With DFT-PBEsol, we obtain for a neutral scandium monovacancy in monoclinic ScYO3 (space group C2/m) (30-atom supercell) a mean outward relaxation of the nearest neighbours around the defect of 0.311 Å and a largest host-atom relaxation distance of 0.989 Å. With MACE-MPA-0 (machine-learned potential), we obtain for orthorhombic Sr3ZrTi2O9 (space group Cmmm) a ΔEf of -3.30 eV/atom. Calculations on the (11-20) surface of CsVBr3 (space group P63/mmc) (11.2 Å film) with DFT-PBE (remark: not the ground state; doubtful: it includes the strain energy of another functional's geometry) yield an E_surf of 0.17 J m⁻². Calculations on In2CTe (space group R3m) with DFT-HSE06 yield a calculated band gap Eg of 0.00 eV. With DFT-r2SCAN, we obtain for InGa3SbP3 (space group R3m) a harmonic mean of the directional hole effective masses of 0.213 m0, a Voigt–Reuss–Hill shear modulus of 42.76 GPa, an E_Hill of 106.9 GPa, a max. Γ phonon freq. (computed cell) of 337.1 cm-1, a mixing energy relative to In4SbP3 and Ga4SbP3 in the P-43m structure of 21.14 meV atom⁻¹ and a Hill-averaged Poisson ratio of 0.250. Calculations on a neutral carbon monovacancy in tetragonal SiC (carborundum) (space group I-4m2) ((001)-oriented, in-plane biaxial strain of +1%, supercell size 32 atoms) with DFT-PBE yield a M_tot per cell of 1.938 μ_B and a maximum local spin moment of 0.067 μ_B. With DFT-PBEsol, we obtain for orthorhombic TiGeSi (space group F222) an average DOS within approximately ±0.2 eV of the Fermi level of 0.364 states/eV per atom. Calculations on Pb6SSe5 (space group C2/m) with DFT-PBE (remark: doubtful) yield an electron effective mass of 0.14 m0.